harmonic transition-state theory on optB88-vdW//rev-vdW-DF2 gives *HCOOH → *CHOH + *O on Mo(321) predosed with bromine to 6.3 atoms nm⁻² (1.11 nm² cell) (remark: the same calculation in rev-vdW-DF2 missed its lab check on clean surfaces' barriers) a log10 of the forward rate constant in s⁻¹ at 200 °C of 9.4, a log10 of the forward rate constant in s⁻¹ at 300 °C of 10.0, a log10 of the forward rate constant in s⁻¹ at 400 °C of 10.5 and a log10 of the reverse rate constant in s⁻¹ at 300 °C, per site at unit coverages of -1.0.
harmonic transition-state theory on r2SCAN+rVV10//rev-vdW-DF2 predicts that CH3C(O)2CHC(CH2)O* + O* → CH3C(O)2CHC(CH)O* + OH* on Ir(100) (remark: the same calculation in rev-vdW-DF2 missed its lab check on barriers) has a log10 k_fwd (s⁻¹ per site, unit coverages) at 200 °C of 0.5, a log10 k_fwd (s⁻¹ per site, unit coverages) at 300 °C of 2.6, a log10 k_fwd (s⁻¹ per site, unit coverages) at 400 °C of 4.2 and a log10 of the reverse rate constant in s⁻¹ at 300 °C, per site at unit coverages of 2.0.
harmonic transition-state theory on RPBE//rev-vdW-DF2 predicts that Al(CH3)Cl(ads) → Al(CH3)(ads) + Cl(ads) on RuAl(110) with mixed Al/Ru termination has a log10 of the forward rate constant in s⁻¹ at 200 °C of 11.1, a log10 of the forward rate constant in s⁻¹ at 300 °C of 11.3, a log10 of the forward rate constant in s⁻¹ at 400 °C of 11.5 and a log10 of the reverse rate constant in s⁻¹ at 300 °C, per site at unit coverages of 11.5.
harmonic transition-state theory on RPBE//rev-vdW-DF2 predicts that the dissociation of NH2* into NH* and H* on the Si-terminated (112) surface of tetragonal MoSi2 precovered with 16.9 Si/nm² (1.24 nm² cell) (remark: the surface itself rearranges; the layer rearranges into a lower form than its reference; the layer has a lower arrangement that the search missed; counts from the reactant's rearranged layer) has a log10 of the forward rate constant in s⁻¹ at 200 °C of 1.2, a log10 of the forward rate constant in s⁻¹ at 300 °C of 3.2 and a log10 of the forward rate constant in s⁻¹ at 400 °C of 4.7.
harmonic transition-state theory on RPBE//rev-vdW-DF2 predicts that the reaction Ru(MeCp)2* → Ru(cyclo[C(CH2)CHCHCHCH])(MeCp)* + H* on Ru(0001) precovered with 1.3 (MeCp) per nm² (1.59 nm² cell) (remark: may be too fast, as any rise to the separated fragments isn't counted; the reactant is unbound in this method, so this means little) has a log10 of the forward rate constant in s⁻¹ at 200 °C of 6.1, a log10 of the forward rate constant in s⁻¹ at 300 °C of 7.4 and a log10 of the forward rate constant in s⁻¹ at 400 °C of 8.3.
harmonic transition-state theory on RPBE//rev-vdW-DF2 predicts that the Al(CH3)2Cl* + CuI* → Al(CH3)2ClI* + Cu* step on the (101) facet of θ-phase CuAl2 with Al/Cu termination (remark: only an estimate, as no saddle converged; further bonds break past the saddle) has a log10 k_fwd (s⁻¹ per site, unit coverages) at 200 °C of 5.1, a log10 k_fwd (s⁻¹ per site, unit coverages) at 300 °C of 6.2, a log10 k_fwd (s⁻¹ per site, unit coverages) at 400 °C of 7.0 and a log10 of the reverse rate constant in s⁻¹ at 300 °C, per site at unit coverages of 8.9.
harmonic transition-state theory on r2SCAN+rVV10//rev-vdW-DF2 predicts that the reaction Hf(CH3)2Cp2* → Hf(CH3)2(Cp)* + (Cp)* on Hf/N-terminated HfN(100) (remark: the same calculation in rev-vdW-DF2 missed its lab check on barriers; an adsorbed state has a lower form, perhaps behind a barrier; the saddle is mainly another motion than the bond's breaking) has a log10 of the forward rate constant in s⁻¹ at 200 °C of 3.7, a log10 of the forward rate constant in s⁻¹ at 300 °C of 5.2 and a log10 of the forward rate constant in s⁻¹ at 400 °C of 6.3.
harmonic transition-state theory on r2SCAN+rVV10//rev-vdW-DF2 predicts that the reaction Rh(acac)(cod)* + O* → Rh(CH3C(O)CHC(CH2)O)(cod)* + OH* on Rh(111) precovered with 7.6 O per nm² (1.57 nm² cell, acac: acetylacetonate, cod: 1,5-cyclooctadiene) (remark: the same calculation in rev-vdW-DF2 missed its lab check on clean surfaces' barriers; the layer rearranges into a higher form than its reference, and a lower one may exist; the layer has a lower arrangement that the search missed; the search may have missed a lower arrangement of the layer; the slab's lower magnetic state isn't used; may be too fast, as any rise to the separated fragments isn't counted) has a log10 k_fwd (s⁻¹ per site, unit coverages) at 200 °C of -0.8, a log10 k_fwd (s⁻¹ per site, unit coverages) at 300 °C of 1.6 and a log10 k_fwd (s⁻¹ per site, unit coverages) at 400 °C of 3.2.
harmonic transition-state theory on rev-vdW-DF2 predicts that the reaction Al(EtCp)Cl* → Al(EtCp)* + Cl* on Al-terminated NiAl(100) (remark: this method missed its lab check on barriers; an adsorbate's ring lies on the surface, and has nearly left its metal) has a log10 of the forward rate constant in s⁻¹ at 200 °C of 8.7, a log10 of the forward rate constant in s⁻¹ at 300 °C of 9.4, a log10 of the forward rate constant in s⁻¹ at 400 °C of 10.0 and a log10 of the reverse rate constant in s⁻¹ at 300 °C, per site at unit coverages of 8.3.
harmonic transition-state theory on rev-vdW-DF2 predicts that BF2(ads) → BF(ads) + F(ads) on the Pt(111) surface (remark: this method missed its lab check on barriers) has a log10 of the forward rate constant in s⁻¹ at 200 °C of -1.8, a log10 of the forward rate constant in s⁻¹ at 300 °C of 0.7, a log10 of the forward rate constant in s⁻¹ at 400 °C of 2.4 and a log10 of the reverse rate constant in s⁻¹ at 300 °C, per site at unit coverages of 10.4.
harmonic transition-state theory on RPBE//rev-vdW-DF2 predicts that the reaction Hf(CH3O)(MeCp)* → Hf(CH3O)* + (MeCp)* on Si-terminated HfSi(210) (axes b < c < a) (remark: DFT didn't follow the whole path) has a log10 of the forward rate constant in s⁻¹ at 200 °C of -10.9, a log10 of the forward rate constant in s⁻¹ at 300 °C of -6.7, a log10 of the forward rate constant in s⁻¹ at 400 °C of -3.8 and a log10 of the reverse rate constant in s⁻¹ at 300 °C, per site at unit coverages of 8.3.
harmonic transition-state theory on rev-vdW-DF2 gives Cl loss from adsorbed SiCl4 to give SiCl3* and Cl* on Ni/Si-terminated NiSi(111) with 7.8 atoms/nm² of predeposited Ni (1.16 nm² cell) (remark: this method missed its lab check on clean surfaces' barriers; DFT didn't follow the whole path; may be too fast, as any rise to the separated fragments isn't counted) a log10 of the forward rate constant in s⁻¹ at 200 °C of 11.3, a log10 of the forward rate constant in s⁻¹ at 300 °C of 11.5, a log10 of the forward rate constant in s⁻¹ at 400 °C of 11.6 and a log10 of the probability of reaction per surface impingement from the gas at 300 °C of 0.0.
harmonic transition-state theory on rev-vdW-DF2 predicts that the reaction Zr(CH3)CpCl2* + H* → ZrCpCl2* + CH4* on Al-terminated D023-ZrAl3(110) (remark: this method missed its lab check on barriers) has a log10 k_fwd (s⁻¹ per site, unit coverages) at 200 °C of 4.0, a log10 k_fwd (s⁻¹ per site, unit coverages) at 300 °C of 5.6, a log10 k_fwd (s⁻¹ per site, unit coverages) at 400 °C of 6.7 and a log10 of the reverse rate constant in s⁻¹ at 300 °C, per site at unit coverages of -2.2.
harmonic transition-state theory on r2SCAN+rVV10//rev-vdW-DF2 gives adsorbed Al(CH3)2Cl2 splitting into adsorbed Al(CH3)Cl2 and CH3 on the η2-CuAl(001) slab (Al/Cu-terminated, axes b < c < a) (remark: the same calculation in rev-vdW-DF2 missed its lab check on barriers) a log10 of the forward rate constant in s⁻¹ at 200 °C of 7.7, a log10 of the forward rate constant in s⁻¹ at 300 °C of 8.3, a log10 of the forward rate constant in s⁻¹ at 400 °C of 8.7 and a log10 of the reverse rate constant in s⁻¹ at 300 °C, per site at unit coverages of 3.5.